Calculated properties

When polar OsLiO3(11-20) surface (5.0 Å thick) is calculated with DFT-PBE (remark: doubtful: it includes the strain energy of another functional's geometry), the surface energy γ is 1.2 J/m2.
When Ag3Ca3As2P (space group P-62m) is calculated with PET-MAD-S 1.6 (machine-learned potential), the ΘD (elastic) is 321.9 K.
When a sheet of AlIn5TeSe3S2 is calculated with DFT (LDA) (remark: doubtful), the VBM depth below vacuum is 5.9 eV.
We ran PBE+D3(BJ) on an ultrathin sheet of GaIn5Te2Se4 (space group Cm) (1 monolayer) (remark: doubtful) and found that its VBM depth below vacuum is 5.5 eV.